beryllium carbonate in Ama2, #40; a fit to the RPA's screening (on r²SCAN's bands); reciprocal screening length: 1.42 Å⁻¹
Lu₂TcO₅ in C2/m, #12; r2SCAN; net spin moment: 0.25 Bohr magnetons per atom